* Al2O3 on Al0.25Ga0.75N(0001), Al atom (bonded to 3 O at 1.75 to 1.85 Å and 1 Al at 2.66 Å; 1.7 Å from the defect's centre; 4.6 Å into the amorphous Al2O3 from the interface at the Ga face (0001) of Al0.25Ga0.75N) at an O vacancy (charge 0; 4.8 Å into the amorphous Al2O3 from the interface at the Ga face (0001) of Al0.25Ga0.75N) in a stack: PBEsol ΔSCF on HSE06 geometries (remark: atoms' shifts narrowly missed their lab check; one small model of the interface; the glass has partly ordered; atoms move off their sites; the frozen core made Al's shifts 12% off in test molecules) Al 2p binding energy shift with respect to the same atom without the defect -0.91 eV, Al 2p ΔBE, initial-state part (with defect minus without, same atom) -0.32 eV, core-hole screening contribution to the Al 2p shift with respect to the same atom in the absence of the defect -0.59 eV
* monoclinic Al₇BN₈ (Cm), Sn(B) defect, ordered phase of the alloy: DD-RSH-CAM (remark: this method missed its lab check) (+/-) level relative to the valence band maximum 4.40 eV, (+/-) level's depth below the conduction band minimum 1.52 eV
* cubic Cu (Fm3̄m), Bi solute substituting for Cu at the edge dislocation with Burgers vector 1/2⟨110⟩, b = 1/2⟨110⟩, line direction ⟨112⟩, slip plane (111), defect spacing of 8.7 Å along the line: RPBE on PBEsol geometries (remark: the same calculation in r2SCAN missed its lab check) defect–dislocation interaction energy, with attraction counted as positive 0.65 eV
* H atom transfer from adsorbed COOH to the Si-terminated Mo₃Si(110) surface, leaving CO₂*: harmonic transition-state theory on optB88-vdW//rev-vdW-DF2 (remark: the same calculation in rev-vdW-DF2 missed its lab check on barriers) log10 of the rate constant of the forward reaction in s⁻¹ at 200 °C 4.4, log10 of the rate constant of the forward reaction in s⁻¹ at 300 °C 5.8, log10 of the rate constant of the forward reaction in s⁻¹ at 400 °C 6.8, base-10 logarithm of the per-site reverse rate constant in s⁻¹ at 300 °C and unit coverages 6.1
* gas-phase reaction MgCl(NMe2) → MgCl + NMe2: a collision-limit estimate on r2SCAN-D4//PBE0-D3(BJ) (remark: not checked against measurements) log10 of an upper bound on the high-pressure rate constant in s⁻¹ at 200 °C -9.1, log10 of an upper bound on the high-pressure rate constant in s⁻¹ at 300 °C -4.3, log10 of an upper bound on the high-pressure rate constant in s⁻¹ at 400 °C -1.0
* the reactant complex of the gas-phase ligand exchange Pt(MeCp)(CH3)3 + AlI3 → Pt(MeCp)(CH3)2I + Al(CH3)I2, singlet: r2SCAN-D4//ωB97X-D3(BJ) (remark: not checked against measurements) ΔH(298 K) relative to separated reactants -94.1 kJ/mol
* B20 CoSi(001) / about 10 Å of melt-quenched TaN / B20 CoSi(001) junction, min. energy over 3 small samples, stack read from bottom to top, orientation relationship: close-packed rows parallel: LDA + Landauer transport (remark: the same calculation in r2SCAN missed its lab check on sharp joins of pure metals; a learned potential made the glass; sensitive to the cell, as the crystal has few channels; its magnetic state is unsure) area-specific resistance 54.9 fΩ m², mean electron reflection probability 81.1 %, Landauer–Büttiker conductance per unit area 0.01478 ×10¹⁵ S/m²
* α-quartz SiO₂, Vac(O)–Vac(Si) pair, charge -1, spin 1/2, about C1 symmetry, nucleus: Si with 4 O at 1.60 to 1.65 Å, 3.74 Å from the atom with the most spin: PBEsol on HSE06 geometries N↑ − N↓ in the atom's Voronoi cell 0.012 electrons
* gaseous W(NtBu), name: (tert-butylimido)tungsten: ωB97M-V without VV10//ωB97X-D3(BJ) magnitude of the dipole moment 0.77 D
* gaseous SiH(SH), name: hydrido(sulfanyl)silicon: ωB97M-V//ωB97X-D3(BJ) ΔE_relax (cation, neutral geometry → cation geometry) -0.36 eV, energy of the relaxed anion relative to the anion at the neutral geometry -0.15 eV
* vapor-phase oxidative addition (OA) step RhCl(PF₃) + HI → RhHClI(PF₃): collision theory for hard spheres 5 Å across (remark: not checked against measurements; no saddle was found, and the real rate may be far lower; needs a change of spin, so may be far slower; may be far slower at low pressure) common logarithm of an upper bound on the second-order rate constant in cm³/molecule/s (100 °C, singlet reaction path, infinite-pressure limit) -9.6, common logarithm of an upper bound on the second-order rate constant in cm³/molecule/s (200 °C, singlet reaction path, infinite-pressure limit) -9.6, common logarithm of an upper bound on the second-order rate constant in cm³/molecule/s (300 °C, singlet reaction path, infinite-pressure limit) -9.5, common logarithm of an upper bound on the second-order rate constant in cm³/molecule/s (400 °C, singlet reaction path, infinite-pressure limit) -9.5
* cubic Ir (Fm3̄m), ledge along [011] on the (100)-oriented surface, obtained from the unreconstructed stepped (7 1̄ 1) surface with single-layer steps and 9.5 Å terraces: RPBE on rescaled PBEsol geometries (remark: the same calculation in r2SCAN+rVV10 missed its lab check) step energy per repeat unit along the edge 136 meV, ledge energy per unit length 49.3 meV/Å
* gaseous Hf(NMe2)2, name: bis(dimethylamido)hafnium: PBE0-D3(BJ)//ωB97X-D3(BJ) (remark: not checked against measurements; more diffuse functions might bind the anion more; the ion is at best metastable) AEA 0.09 eV, negative-ion vertical detachment energy 0.25 eV
* rhombohedral LaAlO₃, Mg(Al)–N(O) pair, q = +3, point group C1: RPBE at r2SCAN's lattice (remark: the defect has a further local mode, which wasn't calculated) average distance between the defect N atom and 2 neighboring O atoms 1.371 Å
* wurtzite AlN with B on 4.17% of the cation sites and La on 4.17% of the cation sites, stress-free, one quasi-random Al44B2La2N48 cell: r2SCAN+rVV10 (remark: not checked against measurements) a 3.117 Å, unit-cell edge c 5.000 Å
* amorphous Si₄₀O₇₀ (SiOₓ, x = 1.75), reaction Si-O + NH3 → Si-NH2 + H-O of one molecule with one Si-O bond, at one 1.63 Å bond picked for a low product, with the attacked Si bonded to 4 O, and the leaving O to 2 Si at an angle of 139° to the bond, with the molecule beside it, before it reacts: r2SCAN+rVV10 (remark: the glass is a bond-switching model) Bader charge on the attacked Si atom 3.26 e, net Bader charge on the departing O -1.64 e, net Bader charge on the reacting molecule's N -1.20 e, Bader charge of the transferred hydrogen 0.41 e
* amorphous 10:1:1 indium-gallium-zinc oxide, O vacancy (charge +1; the missing O was bonded to 3 In and 1 Ga; nearest metals Ga at 1.9 Å, In at 2.3 Å, In at 2.5 Å, In at 2.8 Å and In at 3.5 Å): HSE06 on r2SCAN geometries (remark: not checked against measurements; a learned potential made the glass; this form is never the stable one in HSE06) overall ESR hyperfine broadening from In, Ga and H nuclei (standard deviation σ) 60.0 mT, standard deviation of the full EPR spectrum due to In, Ga and H hyperfine splittings excluding the largest-contributing nucleus 29.4 mT, spin participation ratio (as a fraction of a cell of about 180 atoms) 0.046
* substitutional W at the Co site 0.2 Å below the Al/Co-terminated CoAl(110) surface: BEEF-vdW on rescaled rev-vdW-DF2 geometries (remark: the same calculation in rev-vdW-DF2 missed its lab check on pure metals) incorporation energy of W in place of Co with respect to crystalline W and ferromagnetic crystalline Co 2.22 eV, segregation energy E_seg with respect to the same type of site at a depth of 4.1 Å (negative if this site is favoured) -0.75 eV
* hexagonal TaSi₂ (P6₂22), Cu diffusion by exchange with a vacancy, substituting for Si, as a complex with a vacant Si site: RPBE on r2SCAN geometries (remark: not checked against measurements) E_b(solute–vacancy), with E_b > 0 for attraction -0.11 eV
* gas-phase dissociative ionization e⁻ + InH2(OEt) → InH(OEt) + H⁺ + 2 e⁻: CCSD(T)//ωB97X-D3(BJ) (remark: not checked against measurements) thermochemical threshold E_th(0 K) 16.56 eV
* gas-phase reaction SiMe3(SH) → SiMe3 + SH: r2SCAN-D4//PBE0-D3(BJ) (remark: not checked against measurements) BDE at 298 K 379.2 kJ/mol
* cubic RuAl (Pm3̄m), ledge along [11̄0] on the (110)-oriented surface, unreconstructed single-layer step, vicinal (4 4 1̄) surface, terrace width 11.9 Å, most stable edge termination in PBEsol at mid-range chemical potentials, lowest-coordinated atom 7-fold Al, excess of 0.5 Al atoms per period relative to bulk plus terraces: r2SCAN+rVV10 on rescaled PBEsol geometries (remark: such dipoles came out smaller than the few measured ones) step dipole moment per repeat unit (positive when it reduces the work function) 0.080 D
* gaseous RuH2⁺, quartet, rearranged, cation of: ruthenium dihydride: ωB97X-D3(BJ) harmonic vibrational frequency of mode 1 of 3 (ascending order) 806 1/cm, harmonic vibrational frequency of mode 2 of 3 (ascending order) 1457 1/cm, harmonic vibrational frequency of mode 3 of 3 (ascending order) 3390 1/cm
* cubic TiN (Fm3̄m), Au diffusion by exchange with a vacancy, substitutional on the N site, paired with a N vacancy, chemical potentials limited by the elemental phases or spontaneous vacancy formation, competing compounds neglected: optB86b-vdW on r2SCAN geometries (remark: the same calculation in r2SCAN missed its lab check; diffusion in real samples may be far faster) activation energy for diffusion including vacancy formation in the titanium-rich limit 3.40 eV, activation energy for diffusion including vacancy formation in the nitrogen-rich limit 5.92 eV
* SiClOH on Si-terminated tetragonal MoSi₂(112): RPBE//rev-vdW-DF2 (remark: the same calculation in rev-vdW-DF2 missed its lab check) ΔE_form (ref. H₂O(g), SiH₄(g), HCl(g), H₂(g)) -1.45 eV
* an extra In atom in hydrogenated amorphous silicon carbonitride (SiCN:H) with 39% H, Fermi level at mid-gap: PBEsol on r2SCAN geometries (remark: not checked against measurements; the glass is a bond-switching model) charge state with the lowest formation energy 1 e
* H₂S adsorbate on a distorted, bare cubic TaN(100) slab, intact molecule, surface coverage 0.65 nm^-2: rev-vdW-DF2 (remark: the thin slab distorts; the surface is metastable, as it has a lower form; at best metastable, as a reacted form is lower in r2SCAN+rVV10) minimum S-Ta distance between adsorbate S and surface Ta 2.62 Å
* gaseous YOBr, name: bromooxoyttrium: ωB97M-V//ωB97X-D3(BJ) Y 5s weight in the excess-electron MO of the relaxed anion 63 %, Y 4d weight in the excess-electron MO of the relaxed anion 8 %, weight of the relaxed anion's excess-electron orbital outside the span of the occupied free-atom shells 25 %, r_rms of the extra electron's orbital in the relaxed anion 2.6 Å
* Mo(110)-(2×1)-O (θ = 1/2, 3-fold hollow sites), N atom (bonded to 3 C, and to Mo of the surface) of intact adsorbed NMe3, at a coverage of 0.89/nm²: r2SCAN ΔSCF on r2SCAN+rVV10 geometries (remark: not checked against measurements) core-level N 1s binding-energy shift (relative to N bonded to 3 C in gaseous NMe3, after adding the adsorbate-free surface's work function) 0.00 eV, initial-state part of the N 1s shift (relative to N bonded to 3 C in gaseous NMe3, after adding the adsorbate-free surface's work function) 2.54 eV, final-state (screening) part of the N 1s shift (relative to N bonded to 3 C in gaseous NMe3, after adding the adsorbate-free surface's work function) -2.54 eV
* H₂O on Al-terminated θ-CuAl₂(001): rev-vdW-DF2 (remark: this method missed its lab check) binding energy to the surface (negative if bound) -0.60 eV
* perovskite SrHfO3 with 1 Mg for Hf and 2 La for Sr in 8 formula units, lowest arrangement found, stress-free, space group P1, pseudocubic axes a ≤ b ≤ c: PBEsol (remark: not checked against measurements; includes local shifts around the defects) mean polar displacement Δ_Hf along a 0.002 Å, avg. Hf polar shift ∥ b 0.009 Å, mean Hf polar displacement along the c axis 0.010 Å, ionic dipole moment per unit volume from formal charges 4.3 μC cm⁻²
* bare (0001)-oriented ruthenium surface, Cl atom (in Cl4Mo; bonded to Mo, and to 2 Ru of the surface; one of 2 alike) of the adsorbed product of the step MoCl5 → MoCl4* + Cl*, at a coverage of 0.99/nm²: PBEsol ΔSCF on r2SCAN+rVV10 geometries (remark: not checked against measurements; the product may have lower forms) Cl 2p3/2 core-electron binding energy shift (ΔCEBE) relative to Cl bound to H in an isolated HCl molecule once the adsorbate-free substrate's work function is added -3.11 eV